First-principles data

r2SCAN gives Ti3NiRh2GaAl2 (Amm2) a magnitude of the Al quadrupole coupling constant of 4.99 MHz and an Al NQR frequency ν_NQR (highest line) of 1.49 MHz.
r2SCAN predicts that Na3NbO4 (C2/m) has a me* at 10° from the (100) plane normal of 1.9 m_0, an electron effective mass along b of 3.7 m_0 and an effective mass of electrons at an angle of 10° to the crystallographic c axis of 13 m_0.
r²SCAN+U predicts that CoNb2(P2O7)3 (P21/c) has a B/G of 0.85, a speed of longitudinal sound waves of 5.53 km s⁻¹, a sound velocity vT (shear mode) of 3.75 km s⁻¹, an average speed of sound of 4.09 km s⁻¹, a Debye temperature of 514 K and a κL,min of 1.3 W m⁻¹ K⁻¹.
r2SCAN gives LaYNiRh (Amm2, No. 38) a lanthanum 5d occupation number per atom of 2.3, a lanthanum 5d band centre (filled states only, Fermi level at zero) of -2.22 eV, a lanthanum 4f occupation number per atom of 0.2, a lanthanum 4f band centre (filled states only, Fermi level at zero) of -1.66 eV, an yttrium 4d occupation number per atom of 1.9 and an yttrium 4d band centre (filled states only, Fermi level at zero) of -2.21 eV.
r2SCAN predicts that Ga4GeS4 (Pa-3, No. 205) has a gallium 4s occupation number per atom of 1.0, an occupied Ga 4s band center relative to the valence band maximum of -6.40 eV, a gallium 4p occupation number per atom of 1.7, a germanium 4s occupation number per atom of 1.2, an occupied Ge 4s band center relative to the valence band maximum of -7.96 eV and a germanium 4p occupation number per atom of 2.9.
r2SCAN predicts that V2Co3Ga3 (Immm, No. 71) has an average Bader charge of V of 0.59 e, an average Bader charge of Co of -0.47 e and an average Bader charge of Ga of 0.08 e.
r2SCAN gives CrRh12Ir3 (P4/mmm) a computed band-gap energy of 0.00 eV.
r²SCAN+rVV10 gives Rb3AlCl6 (P2_1/c, No. 14) a hull distance of 26 meV atom⁻¹, a cohesive energy of 3.56 eV atom⁻¹ and a density of 2.78 g/cm³.